Calculated properties

We ran optB88-vdW//rev-vdW-DF2 on the Rh(C$_2$H$_4$)$_2$(acetylacetonato) complex on Rh(211) pre-dosed with 4.5 Si per nm² (1.78 nm² cell, acac: acetylacetonate) (remark: the same calculation in rev-vdW-DF2 missed its lab check on clean surfaces) and found that its adsorption energy (negative if bound) is -2.90 eV. We ran rev-vdW-DF2 on substitutional Nb replacing one Si atom at a depth of 5.4 Å beneath the Si-terminated C49-TiSi$_2$(021) surface (cell axes ordered a < c < b) (remark: this method missed its lab check on pure metals; the real surface would probably be partly covered by its own adatoms) and found that its substitution energy (Nb taken from solid Nb, Si returned to solid Si) is 1.27 eV. When a freestanding (111)-oriented ZrO$_2$ thin film 5 cation layers thick, cut from the ferroelectric orthorhombic Pca2_1 phase (polar axis: c, adsorbed HCl: 1 per face, cell area: 46 Å²) is calculated with r2SCAN+rVV10 (remark: not checked against measurements; includes the effect of the field from its faces' net charge; it may have no barrier to the lower form; only metastable), the energy above the lowest structure found for this film is 16 meV per cation. When thermal ALD of HfSi on Si-terminated HfSi(210) (axes b < c < a) from Hf(CH3O)(MeCp)2(CH3), then Si3H8 (doses: 10 Pa for 2 s then 100 Pa for 10 s, with 5 s purges) is calculated with a mean-field microkinetic model on RPBE//rev-vdW-DF2 (worse than guessing on published processes) (remark: this model missed its lab check; the model has no sink for the precursor's carbon, so any that stays limits growth; no growth of HfSi; that may be false, as this functional puts deposition too far uphill), the net Hf growth per cycle (400 °C) is 0.00 atoms/nm² and the net Si growth per cycle (400 °C) is 0.00 atoms/nm². We ran LAK on r2SCAN geometries on a Zn atom (bonded to 5 O at 1.92 to 2.47 Å) in amorphous gallium-zinc oxide (1:1 Ga:Zn) (melt-quench model no. 7, without defects) (remark: such values missed their lab check; a learned potential made the glass) and found that its quadrupole coupling C_Q of ⁶⁷Zn is -28.8 MHz. When the reaction Sn* + 4 F* + 2 Hacnac(g) → Sn vacancy + SnF2(acnac)2(g) + 2 HF(g) (acnac = 4-iminopent-2-en-2-olate) at a top Sn atom (originally bonded to 5 O and 1 F) on fluorinated rutile SnO$_2$(110) slab with 9.3 surface F per nm² (surface unit cell of 1.29 nm²) is calculated with RPBE//r2SCAN+rVV10 (remark: r2SCAN+rVV10 missed its lab check on which materials etch; sensitive to the slab's thickness), the overall reaction energy per atom removed is 2.39 eV. When the reaction Al(iPr-amd)(C2H5)2* → Al(iPr-amd)(C2H5)* + C2H5* on Al/Cu-terminated η2-CuAl(001) (axes b < c < a) (iPr-amd: N,N'-diisopropylacetamidinate) is calculated with rev-vdW-DF2 (remark: this method missed its lab check; the barrier may be too low, as DFT didn't follow the whole path), the activation barrier from the adsorbed reactant is 0.12 eV and the energy of the transition state relative to the gas-phase reactant is -1.13 eV. We ran DFT (r2SCAN) on Pca2₁ Hf$_{0.5}$Zr$_{0.5}$O$_2$ with Al on 3.12% and P on 3.12% of the cation sites (zero external stress, one Hf$_{15}$Zr$_{15}$AlPO$_{64}$ SQS supercell, one domain, index 1 for the long axis and 3 for the polar axis, pointing along P relative to fluorite) (remark: not checked against measurements) and found that its piezoelectric constant e33 is -1.49 C/m², its piezoelectric constant e31 is -2.18 C/m², its piezoelectric constant e32 is -1.65 C/m², its piezoelectric constant e15 is -0.38 C/m² and its piezoelectric constant e24 is 0.48 C/m².